According to r²SCAN, O8PbSn3 (P2/m) (partner: Au(111)) has a work of adhesion to Au(111) by r2SCAN of 0.67 J/m².
At the r²SCAN+rVV10 with HSE06 band edges level, CrB-type NiB(010) on top of monoclinic HfO2(11-1), lattice match 2 (remark: this method failed a lab check: a barrier's change between two metals on one substrate) shows an electron barrier of 2.23 eV and a hole barrier of 3.44 eV.
At the r²SCAN level, N7NaSi5 (P6_3mc) shows a volume of 10 Å³/atom.
At the r²SCAN+rVV10 level, cubic TiN(100)/cubic K2O(111) shows a shortest distance across of 2.93 Å and an interface dipole of 0.936 eV.
At the r²SCAN+rVV10 level, B1 MgO(100)/layered LiNbO2(0001) shows a work of separation of 0.847 J/m², a shortest distance across of 1.83 Å and an interface dipole of 0.570 eV.
At the HSE06 + spin-orbit coupling level, the junction between Ga0.25In0.75As and AlSb0.4375As0.5625, pseudomorphic on InP(001) shows an electron barrier from the first layer into the second of 0.961 eV, a hole barrier from the first layer into the second of 0.144 eV, a theoretical first layer's gap of 0.448 eV and a theoretical second layer's gap of 1.55 eV.
According to r²SCAN+rVV10, cubic NaBr(100)/antiferroelectric PbZrO3(001) has a work of separation of 0.945 J/m², a shortest distance across of 2.51 Å and an interface dipole of 0.978 eV.
At the r²SCAN+rVV10 level, tetragonal FePt(001)/CsCl-type TiRe(100) shows a work of separation of 5.07 J/m², a shortest distance across of 2.37 Å and a contact potential of -0.236 eV.